Computed values

amorphous La/Y-doped SiO2 (15 cation % La and 9 cation % Y); HSE06 (remark: a learned potential made the glass); calculated electronic gap counting tail states: 5.875 eV